{"formula": "gas-phase ion-pair formation e⁻ + SnMe3(OMe) → SnMe2(OMe)⁺ + CH3⁻ + e⁻", "xc": "ωB97M-V//ωB97X-D3(BJ)", "remark": "not checked against measurements", "thermochemical reaction threshold ΔE(0 K) [eV]": 9.41}
{"formula": "gas-phase dissociative electron attachment e⁻ + HfCl2(OEt) → HfCl(OEt)⁻ + Cl", "xc": "PBE0-D3(BJ)//ωB97X-D3(BJ)", "remark": "not checked against measurements", "thermochemical reaction threshold ΔE(0 K) [eV]": 4.48}
{"formula": "gas-phase dissociative ionization e⁻ + SiH3(vinyl) → SiH3⁺ + C2H3 + 2 e⁻", "xc": "B2GP-PLYP-D3(BJ)//ωB97X-D3(BJ)", "remark": "not checked against measurements", "thermochemical reaction threshold ΔE(0 K) [eV]": 12.08}
{"formula": "electron-impact dissociative attachment of MoF3Cl3 gas forming MoF3Cl2 and Cl⁻", "xc": "PBE0-D3(BJ)//ωB97X-D3(BJ)", "remark": "not checked against measurements", "thermochemical reaction threshold ΔE(0 K) [eV]": -1.90}
{"formula": "gas-phase dissociative ionization e⁻ + SnMe3(OiPr) → SnMe2(OiPr) + CH3⁺ + 2 e⁻", "xc": "PBE0-D3(BJ)//ωB97X-D3(BJ)", "remark": "not checked against measurements", "thermochemical reaction threshold ΔE(0 K) [eV]": 12.81}
{"formula": "CCl2⁻ formation through loss of neutral CHCl in DEA to gaseous C2HCl3", "case": "parent molecule: trichloroethylene", "xc": "r2SCAN-D4//ωB97X-D3(BJ)", "remark": "not checked against measurements; a ground state's spin is unsure", "thermochemical reaction threshold ΔE(0 K) [eV]": 3.92}
{"formula": "gas-phase ion-pair formation e⁻ + B(tBu)Cl2 → BCl2⁻ + tBu⁺ + e⁻", "xc": "ωB97M-V//ωB97X-D3(BJ)", "remark": "not checked against measurements", "thermochemical reaction threshold ΔE(0 K) [eV]": 9.38}
{"formula": "formation of the GeBr3⁺/Br⁻ ion pair in electron collisions with free GeBr4 molecules", "xc": "PBE0-D3(BJ)//ωB97X-D3(BJ)", "remark": "not checked against measurements", "thermochemical reaction threshold ΔE(0 K) [eV]": 7.90}